Compound, Space group, Case, Method, Remark, Result
gas-phase ligand exchange InCp + AlH3 → InH + AlH2Cp, -, -, PW6B95-D3(BJ)//ωB97X-D3(BJ), not checked against measurements, enthalpy of reaction at 298 K 77.7 kJ mol⁻¹
"hydroxylated wz-ZnO(0001) with a bridging OH density of 5.6 nm⁻², after 0.9 nm⁻² of the OH were replaced by Br", -, "reaction OH(surface) + 1/2 Br2(g) → Br(surface) + 1/2 O2(g) + 1/2 H2(g), cell area 1.08 nm²", HSE06//r2SCAN+rVV10, "not checked against measurements; a rebuilt layer, which a real surface needn't reach; the polar slab has an unscreened field", average reaction energy from zero to this coverage 0.60 eV
hydroxylated β-Ga₂O₃(010) (starting terminal/bridging OH = 5.8/5.8 nm⁻²) with Cl substituting for OH at a coverage of 8.7 Cl nm⁻², -, "removal of one surface atom as GaCl3(g), cell area 1.37 nm²", rev-vdW-DF2//r2SCAN+rVV10, "not checked against measurements; a rebuilt layer, which a real surface needn't reach; an upper bound", "energy cost of removal at the easiest site found, with any ligands abstracted from the surface 1.28 eV"
wurtzite GaN doped with 4.17% In on the cation sites, -, "0 GPa, one Ga₄₆In₂N₄₈ quasirandom supercell, lowest of the unconstrained ferroelectric switching paths found, 48 formula units", DFT (LDA), not checked against measurements, polarization switching barrier 119.8 meV per formula unit
a-Al₂O₃ slab with 7.2 surface OH per nm², -, "butyltrihydroxysilane adsorbed, supercell area of 1.11 nm²", transition-state theory on ωB97M-V//r2SCAN+rVV10, not checked against measurements; one patch of a glass that a learned potential made; the slab has a lower form, "molecular desorption activation energy from the local Arrhenius slope at 250 °C 1.93 eV; lg(k_des/s⁻¹), molecular desorption, T = 150 °C -1.8; lg(k_des/s⁻¹), molecular desorption, T = 250 °C 2.6; lg(k_des/s⁻¹), molecular desorption, T = 350 °C 5.6; lg(k_des/s⁻¹), molecular desorption, T = 450 °C 7.7"
elementary step cyclo[CH(SiI₂)CHCHCHCH]_ads → Cp_ads + SiI₂_ads at the silicon-terminated TaSi₂(101̄2) surface, -, -, RPBE//rev-vdW-DF2, -, reaction barrier measured from the adsorbed reactant 0.94 eV
the gas-phase dissociation Ta(NtBu)(NEtMe) → Ta(NtBu) + NEtMe, -, -, PBE0-D3(BJ)//ωB97X-D3(BJ), not checked against measurements, "bond strength (BDE, 0 K) 3.68 eV"
a-InGaZnO (In:Ga:Zn = 1:2:1), -, "Zn atom (bonded to 4 O; 3.98 Å from the defect) at interstitial H (charge +1; as a hydroxyl; nearest metals Zn at 2.5 Å, Zn at 2.5 Å, Zn at 2.5 Å, Ga at 3.2 Å and Ga at 3.2 Å)", HSE06 on r2SCAN geometries, such values missed their lab check; a learned potential made the glass, zinc-67 quadrupolar coupling C_Q -20.6 MHz
zinc blende SiGe, F4̄3m, "interstitial Mn, ordered alloy, total magnetic moment 4 μB for q = +1 and 3 μB for q = 0", r2SCAN + one-dimensional multiphonon theory with HSE06 coupling, "the spin is unsure; the carrier changes its orbital on the way; from an extrapolated curve; near or past the s-wave limit, so it only shows fast capture; such values missed their lab check badly, and real capture can be far faster", electron capture cross section by direct multiphonon emission at 300 K for the defect in charge state +1 2.5e-14 cm²
NH₃ adsorbed on the MeCp-precovered Ir(111) surface (1.2 MeCp/nm²), -, A = 1.61 nm², optB88-vdW//rev-vdW-DF2, the same calculation in rev-vdW-DF2 missed its lab check on clean surfaces; the clean surface's cell may differ in width, adsorption energy penalty vs. the clean surface (positive = weaker binding) 0.23 eV
Cl on O's site in amorphous In-Zn oxide (In:Zn = 2:1), -, "at an O site originally bonded to In at 2.07 Å, In at 2.15 Å, In at 2.23 Å, In at 2.52 Å", HISS, "a learned potential made the glass; not checked against measurements; one site in one model; the ion has left its site, so it's more like an interstitial near a neutral vacancy; includes a lasting rearrangement of the glass", (1+/1−) CTL below the CBM -0.69 eV
O at the coincidence interface of Ir(111) with Ti-terminated TiN(111), -, "one solute atom per 1.02 nm², matched at 16:13 surface cells, rotated by 13.9°, TiN strained by 0.8% and 0.8%", DFT (r2SCAN), "this method missed its lab check; an idealized interface, with no sites tried inside the TiN; the conductor would break within itself first", "Rice-Wang strengthening energy per solute atom (positive = strengthening, negative = embrittling), solute remaining on the Ir surface -0.54 eV; change in work of separation per unit area (solute on the Ir fracture surface) -0.08 J/m^2"
"cleavage of fluorine from surface-bound SiHF₂, with SiHF and F both staying adsorbed, on Mo₃Si(110) terminated by silicon", -, -, optB88-vdW//rev-vdW-DF2, the same calculation in rev-vdW-DF2 missed its lab check, reaction barrier measured from the adsorbed reactant 0.51 eV
(111) surface of silicon with one H atop every top-layer Si atom, -, "etch step (*Si)GeH2(OH) + HF(g) → *SiH + GeH2F(OH)(g) (HF breaking the last Ge-Si back bond), cell area 1.15 nm²", HSE06-D3(BJ)//r2SCAN+rVV10, r2SCAN+rVV10 missed its lab check on barriers, "activation energy E_a, referenced to the adsorbed state 2.12 eV; energy of the TS referenced to the separated reactants 1.60 eV; energy barrier of the back reaction from the adsorbed products 1.87 eV"
Cl_O in amorphous In-Ga oxide (In:Ga = 3:1), -, site-averaged, hybrid DFT (HSE06), a learned potential made the glass; not checked against measurements, "V_O filling energy per ½Cl₂ (charge +2 vacant, +1 occupied, ε_F at the CBM, negative if energy is released) -0.89 eV"
bare (110)-oriented molybdenum surface, -, "Ta atom (in C8H24N4Ta; bonded to 4 N, and to 2 Mo of the surface) of reacted Ta(NMe2)5 (split into C8H24N4Ta (on Mo) and C2H6N (on Mo)), surface coverage 0.89 nm⁻²", r2SCAN ΔSCF on r2SCAN+rVV10 geometries, "its lab check passed, but had no case like this; its calibration, in a metal, may not carry over; other products may be lower; less sure for a transition metal in a compound", Ta 4f7/2 core-level binding energy relative to E_F (calibrated against one experimental peak) 23.65 eV
"TiN(111), with a full layer of NH in the places of the next N", -, "reaction N-H* + HfCl4 → N-HfCl3* + HCl (first ligand exchange), surface supercell of 0.93 nm²", RPBE//r2SCAN+rVV10, not checked against measurements, "reactant adsorption energy (negative if bound) 0.40 eV; reaction energy from separated reactants to separated products 0.06 eV; reaction energy to the adsorbed product state, referenced to the separated reactants, before desorption 0.01 eV; desorption energy of the gaseous product 0.05 eV"
amorphous oxide of In and Zn in the atomic ratio 1:3, -, "O atom (bonded to 3 In; to 4 In without the defect; 2.78 Å from the defect) at an O vacancy (charge +2; the missing O was bonded to 2 In and 2 Zn; nearest metals Zn at 1.8 Å, Zn at 2.4 Å, In at 2.6 Å, Zn at 2.6 Å and In at 2.7 Å)", LAK on r2SCAN geometries, such values missed their lab check; a learned potential made the glass, nuclear quadrupole coupling constant C_Q of ¹⁷O 3.34 MHz
"SiH₄ on amorphous Si₂N₂O with NH₂, OH and NH surface densities of 1.7, 3.4 and 3.4 nm⁻²", -, "non-dissociative adsorption, θ = 0.85 nm⁻²", RPBE-D3//r2SCAN+rVV10, "not checked against measurements; one small patch, and a learned potential made the glass; the surface is metastable, as it has a lower form", E_ad (negative values indicate attraction to the surface) -0.27 eV
gas-phase dissociative electron attachment e⁻ + In(allyl)Me → In(allyl) + CH3⁻, -, -, r2SCAN-D4//ωB97X-D3(BJ), not checked against measurements; a structure keeps a stray imaginary mode, thermochemical threshold at 0 K 0.85 eV
β-Si₃N₄(0001) with NH₂ and NH coverages of 6.0 and 6.0 nm⁻², -, "band of the N-H stretch of weakly hydrogen-bonded NH bonded to two Si (3 modes per cell) at the reacting site before the step N-H* + Hf(OMe)4 → N-Hf(OMe)3* + MeOH, simulation cell of 1.5 nm²", r2SCAN+rVV10, such values missed their lab check in r2SCAN+rVV10, intensity-weighted mean harmonic frequency 3394 cm-1; vibrational wavenumber in the harmonic approximation with hydrogen exchanged for deuterium 2479 cm-1
the gas-phase ion-pair formation e⁻ + [CuH]2 → CuH⁺ + CuH⁻ + e⁻, -, -, ωB97M-V//ωB97X-D3(BJ), not checked against measurements; the double hybrid and the other functionals disagree, thermochemical threshold at 0 K 10.26 eV
Ni2B, I4/mcm, -, RPBE, not checked against measurements, "(ħω_p,a)² 20.0 eV²; ħ²ω_p² (Drude, E ∥ c) 28.9 eV²"
amorphous HfO2 with 6.7 F per nm², -, "butanethiol adsorbed, 1.19 nm² cell", transition-state theory on optB88-vdW//r2SCAN+rVV10, not checked against measurements; includes a rearrangement of the surface; one patch of a glass that a learned potential made; the slab has a lower form, "molecular desorption activation energy from the local Arrhenius slope at 250 °C 1.27 eV; lg(k_des/s⁻¹), molecular desorption, T = 150 °C 2.9; lg(k_des/s⁻¹), molecular desorption, T = 250 °C 5.8; lg(k_des/s⁻¹), molecular desorption, T = 350 °C 7.7; lg(k_des/s⁻¹), molecular desorption, T = 450 °C 9.1"